We ran ωB97X-D3(BJ) on gaseous AlH2(SMe)⁻ (doublet, anion of: dihydrido(methanethiolato)aluminium) and found that its E_ZPE is 1.387 eV, its lowest vibrational frequency in the harmonic approximation is 99 cm^-1 and its highest vibrational frequency in the harmonic approximation is 3122 cm^-1.
We ran ωB97X-D3(BJ) on gaseous Fe(C4H6)⁺ (quartet, cation of: (butadiene)iron) and found that its E_ZPE is 2.365 eV.
When gaseous Nb(SH)5⁻ (doublet, anion of: pentakis(sulfanyl)niobium) is calculated with ωB97X-D3(BJ), the E_ZPE is 1.294 eV.
We ran ωB97X-D3(BJ) on gaseous Rh(OMe)2⁺ (singlet, rearranged, cation of: dimethoxorhodium) and found that its E_ZPE is 2.091 eV.
We ran ωB97X-D3(BJ) on gaseous HfOCl⁻ (singlet, anion of: chlorooxohafnium) and found that its E_ZPE is 0.083 eV.
When gaseous CrF4⁺ (doublet, cation of: chromium tetrafluoride) is calculated with ωB97X-D3(BJ), the E_ZPE is 0.290 eV, the lowest vibrational frequency in the harmonic approximation is 105 cm^-1 and the highest vibrational frequency in the harmonic approximation is 974 cm^-1.
When gaseous FeH⁺ (quintet, cation of: iron monohydride) is calculated with ωB97X-D3(BJ), the E_ZPE is 0.117 eV and the harmonic frequency ωe is 1893 cm^-1.
When gaseous B(SH)3⁺ (doublet, cation of: tris(sulfanyl)borane) is calculated with ωB97X-D3(BJ), the E_ZPE is 0.907 eV, the lowest vibrational frequency in the harmonic approximation is 87 cm^-1 and the highest vibrational frequency in the harmonic approximation is 2726 cm^-1.
We ran ωB97X-D3(BJ) on gaseous Mo(iPrCp)H2⁻ (quintet, anion of: dihydrido(isopropylcyclopentadienyl)molybdenum) (remark: a ground state's spin is unsure) and found that its E_ZPE is 4.831 eV.
When gaseous In(SiMe3)Cl2⁺ (doublet, cation of: dichloro(trimethylsilyl)indium) is calculated with ωB97X-D3(BJ), the E_ZPE is 3.086 eV.
When gaseous TiCl(NH2)3⁺ (doublet, cation of: triamidochlorotitanium) is calculated with ωB97X-D3(BJ), the E_ZPE is 2.071 eV.
When gaseous BiF (name: bismuth monofluoride) is calculated with ωB97X-D3(BJ), the E_ZPE is 0.035 eV and the harmonic frequency ωe is 561 cm^-1.
When gaseous BH(OiPr) (name: hydrido(isopropoxo)boron) is calculated with ωB97X-D3(BJ), the E_ZPE is 2.987 eV.
We ran ωB97X-D3(BJ) on gaseous TaO(OMe)3⁺ (doublet, cation of: trimethoxooxotantalum) and found that its E_ZPE is 3.493 eV.
We ran ωB97X-D3(BJ) on gaseous SO2I2⁺ (doublet, in loosely held pieces, cation of: diiododioxosulfur) and found that its E_ZPE is 0.239 eV, its lowest vibrational frequency in the harmonic approximation is 25 cm^-1 and its highest vibrational frequency in the harmonic approximation is 1406 cm^-1.
We ran ωB97X-D3(BJ) on gaseous Ti(NMe2)2(OH)⁺ (singlet, cation of: bis(dimethylamido)(hydroxo)titanium) and found that its E_ZPE is 4.874 eV.
When gaseous CrI3 (name: chromium triiodide) is calculated with ωB97X-D3(BJ), the E_ZPE is 0.060 eV.
When gaseous OsMe4 (name: tetramethylosmium) is calculated with ωB97X-D3(BJ), the E_ZPE is 3.916 eV.
We ran ωB97X-D3(BJ) on gaseous GaMe2(dmp) (name: (3-dimethylaminopropyl)dimethylgallium) and found that its E_ZPE is 6.588 eV.
We ran ωB97X-D3(BJ) on gaseous Hf(NMe2)3(OiPr)⁻ (doublet, anion of: tris(dimethylamido)(isopropoxo)hafnium) (remark: the ion is at best metastable) and found that its E_ZPE is 9.277 eV.
When gaseous MgBr (name: magnesium monobromide) is calculated with ωB97X-D3(BJ), the E_ZPE is 0.024 eV and the harmonic frequency ωe is 384 cm^-1.
When gaseous WEtCl5⁻ (doublet, anion of: pentachloro(ethyl)tungsten) is calculated with ωB97X-D3(BJ), the E_ZPE is 1.932 eV.
When gaseous TaF2 (name: tantalum difluoride) is calculated with ωB97X-D3(BJ) (remark: a ground state's spin is unsure), the E_ZPE is 0.087 eV.
We ran ωB97X-D3(BJ) on gaseous ICl2⁻ (singlet, anion of: iodine dichloride) and found that its E_ZPE is 0.045 eV.